Computed values

According to HSE06, a C vacancy near the interface of SiO2 on 4H-SiC(1-100) (5.6 Å into the 4H-SiC from interface 1, at a site bonded to 4 Si) (remark: one site in one model; a metastable level; this method missed its lab check) has a trap energy ET − EV for the 0/-1 transition, with EV of 4H-SiC of 2.66 eV, a 0/-1 charge-transition level with respect to the 4H-SiC CBM, positive below it of 0.48 eV, an Et − Ev (0/-1), a-SiO2 of 4.81 eV and a (0/-1) charge transition level below the CBM of amorphous SiO2 of 2.66 eV.